First-principles data

formula  symmetry  case  observed  functional  result
germanium diselenide  I$\bar{4}$2d  -  GeSe2 (amorphous): optical gap = 2.18 eV (298 K, Tauc gap)  r2SCAN+D3(BJ)-ATM  computed widest gap near the Fermi level 1.879 eV; computed gap between filled and empty levels 1.879 eV
(11$\bar{2}$0)-oriented GaAl$_3$PSb$_3$ surface  R3m  10.6 Å slab  -  DFT (PBEsol)  electron affinity 4.41 eV
MgTaGe  -  film with its surfaces parallel to the (001) planes, ~14 Å thick, indexed on the ordered crystal's axes  -  PBEsol+SOC  work function 3.96 eV
(10$\bar{1}$0)-oriented Ti$_2$Al surface  P6$_3$/mmc  11.7 Å slab  -  r2SCAN+rVV10  surface energy 2.59 J/m²